Simulation summary

MACE-MPA-0 (machine-learned potential) predicts that W3Pt (Pm-3m) (on the lattice of Ni3Pt) has a B0 of 771 GPa.
PBE predicts that cubic CsSnI3 (Pm-3m) has a B0 of 15 GPa.